Calculated properties

α-cristobalite SiO₂(101) slab with single (Q3) silanols at a coverage of 4.9 nm⁻², C atom (in a molecule with no bond to the surface; bonded to 2 H and 2 C; one of 2 alike) of intact adsorbed BuNH2, areal coverage of 0.61 per square nanometer; HSE06 ΔSCF on r2SCAN+rVV10 geometries (remark: not checked against measurements); core-level C 1s binding-energy shift (relative to C bonded to 2 H and 2 C in gaseous BuNH2, 1.52 and 1.52 Å from its heavy neighbours) -0.36 eV
Ru(0001), with a quarter layer of O in hcp hollows (2×2), C atom (in CH3; bonded to 3 H, and to Ru of the surface) of reacted HfCp2Me2 (split into C11H13Hf (on O) and CH3 (on Ru)), coverage 0.99 per nm²; PBEsol ΔSCF on r2SCAN+rVV10 geometries (remark: not checked against measurements; other products may be lower); core-level C 1s binding-energy shift (relative to C bonded to 3 H and Hf in gaseous HfCp2Me2, after adding the adsorbate-free surface's work function) -0.56 eV